[r2SCAN+rVV10] ZrO2 in the tetragonal P42/nmc structure with Be replacing 3.12% of the cations, charge-balanced by vacancies on 1.56% of the O sites, in-plane cell vectors of the polar phase's (001) plane scaled by 0% biaxial strain, own orientation of lowest energy, one special quasi-random Zr31BeO63 cell (remark: not checked against measurements; the tetragonal cell is distorted, and is tetragonal only on average): short lattice constant of the pseudocubic cell = 5.072 Å, intermediate axis length of the pseudocubic unit cell = 5.077 Å, pseudocubic long-axis length = 5.270 Å
[r²SCAN] HfO2 in the tetragonal P42/nmc structure with Gd replacing 6.25% of the cations, charge-balanced by vacancies on 1.56% of the O sites, cell and ions relaxed to zero stress, single Hf30Gd2O63 SQS cell (remark: not checked against measurements; the tetragonal cell has distorted in this method): short lattice constant of the pseudocubic cell = 5.112 Å, intermediate axis length of the pseudocubic unit cell = 5.113 Å, pseudocubic long-axis length = 5.176 Å
[r²SCAN] t-ZrO2 (P42/nmc), -3% biaxial strain relative to the polar phase's (101) plane, lowest-energy orientation for this phase (remark: not checked against measurements): short lattice constant of the pseudocubic cell = 4.920 Å, intermediate axis length of the pseudocubic unit cell = 5.134 Å, pseudocubic long-axis length = 5.259 Å
[r2SCAN+rVV10] monoclinic (P21/c) ZrO2 with Ga on 6.25% of the cation sites and compensating vacancies on 1.56% of the O sites, clamped to the polar phase's (111) plane at +2% biaxial strain, in its own lowest orientation, one quasi-random Zr30Ga2O63 cell (remark: not checked against measurements): short lattice constant of the pseudocubic cell = 4.973 Å, intermediate axis length of the pseudocubic unit cell = 5.137 Å, pseudocubic long-axis length = 5.305 Å
[PBEsol] tetragonal (P42/nmc) HfO2 with Y on 12.5% of the cation sites and compensating vacancies on 3.12% of the O sites, with the dopants filling adjacent cation planes in turn, normal to the polar phase's c axis, stress-free, Hf28Y4O62 cell (remark: not checked against measurements; the tetragonal cell is distorted, and is tetragonal only on average): short lattice constant of the pseudocubic cell = 5.100 Å, intermediate axis length of the pseudocubic unit cell = 5.109 Å, pseudocubic long-axis length = 5.133 Å
[r2SCAN+rVV10] Gd/Ta co-substituted Hf0.5Zr0.5O2 (monoclinic, P21/c) with cation fractions of 6.25% and 6.25%, respectively, cell and ions relaxed to zero stress, single Hf14Zr14Gd2Ta2O64 SQS cell (remark: not checked against measurements): short lattice constant of the pseudocubic cell = 5.122 Å, intermediate axis length of the pseudocubic unit cell = 5.223 Å, pseudocubic long-axis length = 5.281 Å
[PBEsol] Ge-doped monoclinic Hf0.5Zr0.5O2 (P21/c) with 6.25% of cation sites substituted, in-plane cell vectors of the polar phase's (001) plane scaled by -3% biaxial strain, own orientation of lowest energy, one special quasi-random Hf15Zr15Ge2O64 cell (remark: not checked against measurements): short lattice constant of the pseudocubic cell = 4.864 Å, intermediate axis length of the pseudocubic unit cell = 5.109 Å, pseudocubic long-axis length = 5.399 Å
[PBEsol] P21/c ZrO2 with N substituting on 3.12% of anion sites, charge-balanced by O vacancies at 1.56% site concentration, constrained to polar-phase (001) (ε_biaxial = -2%), own most stable orientation, Zr32O61N2 per cell (remark: not checked against measurements): short lattice constant of the pseudocubic cell = 4.953 Å, intermediate axis length of the pseudocubic unit cell = 5.146 Å, pseudocubic long-axis length = 5.383 Å
[LDA] ZrO2 in the tetragonal P42/nmc structure with Bi replacing 12.5% of the cations, charge-balanced by vacancies on 3.12% of the O sites, cell and ions relaxed to zero stress, single Zr28Bi4O62 SQS cell (remark: not checked against measurements): short lattice constant of the pseudocubic cell = 5.076 Å, intermediate axis length of the pseudocubic unit cell = 5.088 Å, pseudocubic long-axis length = 5.160 Å
[r2SCAN+rVV10] HfO2 in the tetragonal P42/nmc structure with Gd replacing 6.25% of the cations, charge-balanced by vacancies on 1.56% of the O sites, in-plane cell vectors of the polar phase's (111) plane scaled by +3% biaxial strain, own orientation of lowest energy, one special quasi-random Hf30Gd2O63 cell (remark: not checked against measurements; the tetragonal cell is distorted, and is tetragonal only on average): short lattice constant of the pseudocubic cell = 5.120 Å, intermediate axis length of the pseudocubic unit cell = 5.122 Å, pseudocubic long-axis length = 5.236 Å
[r²SCAN] monoclinic (P21/c) HfO2 with In on 6.25% of the cation sites and Nb on 6.25% of the cation sites, stress-free, one quasi-random Hf28In2Nb2O64 cell (remark: not checked against measurements): short lattice constant of the pseudocubic cell = 5.111 Å, intermediate axis length of the pseudocubic unit cell = 5.178 Å, pseudocubic long-axis length = 5.295 Å
[r²SCAN] tetragonal P42/nmc ZrO2 with Ti substituting 18.8% of the cations, cell and ions relaxed to zero stress, single Zr26Ti6O64 SQS cell (remark: not checked against measurements; the tetragonal cell is distorted, and is tetragonal only on average): short lattice constant of the pseudocubic cell = 5.052 Å, intermediate axis length of the pseudocubic unit cell = 5.055 Å, pseudocubic long-axis length = 5.271 Å
[PBEsol] tetragonal (P42/nmc) ZrO2 doped with V on 12.5% of the cation sites and charge-compensating vacancies on 3.12% of the cation sites, cell and ions relaxed to zero stress, single Zr27V4O64 SQS cell (remark: not checked against measurements; the tetragonal cell is distorted, and is tetragonal only on average): short lattice constant of the pseudocubic cell = 5.057 Å, intermediate axis length of the pseudocubic unit cell = 5.059 Å, pseudocubic long-axis length = 5.242 Å
[r²SCAN] Hf0.5Zr0.5O2 with the monoclinic P21/c structure, Sc acceptors on 6.25% of the cation sublattice, O-site vacancies (1.56%) providing charge compensation, cell and ions relaxed to zero stress, single Hf15Zr15Sc2O63 SQS cell (remark: not checked against measurements): short lattice constant of the pseudocubic cell = 5.140 Å, intermediate axis length of the pseudocubic unit cell = 5.192 Å, pseudocubic long-axis length = 5.312 Å
[r2SCAN+rVV10] tetragonal P42/nmc HfO2 with Ce substituting 6.25% of the cations, cell and ions relaxed to zero stress, single Hf30Ce2O64 SQS cell: short lattice constant of the pseudocubic cell = 5.069 Å, intermediate axis length of the pseudocubic unit cell = 5.073 Å, pseudocubic long-axis length = 5.192 Å
[LDA] Hf0.5Zr0.5O2 (Pca2₁) doped with Ti at 6.25% of the cation sublattice, in-plane cell vectors of the polar phase's (001) plane scaled by 0% biaxial strain, own orientation of lowest energy, one special quasi-random Hf15Zr15Ti2O64 cell (remark: not checked against measurements): short lattice constant of the pseudocubic cell = 4.976 Å, intermediate axis length of the pseudocubic unit cell = 4.998 Å, pseudocubic long-axis length = 5.185 Å